DFT results

[DFT-r2SCAN] Sc2Rh3Hg2 [P4/mmm]: formation energy = -0.60 eV per atom
[DFT-r2SCAN] Au2AgZr6(001) surface [Fmmm, no. 69]: surface energy = 1.48 J/m²
[DFT-r2SCAN] Ni4CuCa3Sr3O15 [P1, no. 1]: formation energy = -2.03 eV per atom
[DFT-r2SCAN] Sn3Ta2Ti4C4 [P6_3/mmc, no. 194]: formation energy = -0.73 eV per atom
[DFT-r2SCAN] BeW4B4 [C2/m, no. 12], hydrogen interstitial: change of the cell's net moment with one H atom added = 0.00 μB
[r2SCAN+rVV10] ZrZnNa2Se4 [Cm, no. 8]: shear modulus = 11 GPa, Young's modulus = 30 GPa
[the study of adsorption in HSE06 (starting from r2SCAN+rVV10's structures)] VRb2CsSe3S(010) surface [Pnma, no. 62]: adsorption energy of H by HSE06 = 0.17 eV
[DFT-r2SCAN] TaHf2C3 [Immm, no. 71]: volume = 12.0 Å³ per atom